Task: estimate the rVV10 result for a Ga1 N2 Y1(112̄0) slab [P3m1] (7.0 Å film).
Answer: CBM depth below vacuum 2.62 eV

Task: estimate the DFT (r2SCAN) result for an Ag2 Ba1 Se2 Si1 Te2(110) slab [Fmm2] (3.6 Å film).
Answer: CBM depth below vacuum 3.39 eV

Task: estimate the hybrid DFT (HSE06) result for the (11-20) surface of CaPuO4 [R-3m] (3.8 Å film).
Answer: CBM depth below vacuum 3.60 eV

Q: What does rev-vdW-DF2 give for a sheet of GeP?
A: The CBM depth below vacuum is 4.63 eV.

Task: estimate the DFT (LDA) result for a (001) film of LiCaAs (about 8 Å thick, with Ba for the outermost Ca).
Answer: CBM depth below vacuum 1.50 eV

Task: estimate the MGGAC result for the (11-20) surface of SrSn2As2 [R-3m] (8.4 Å film).
Answer: CBM depth below vacuum 3.57 eV

Q: What does rev-vdW-DF2 give for an anticotunnite dilithium oxide(001) slab (14.6 Å film)?
A: The CBM depth below vacuum is 1.51 eV.

Q: What does mBEEF give for the (100) surface of Tl2HgSnTe4 [I-42m] (4.2 Å film)?
A: The CBM depth below vacuum is 4.61 eV.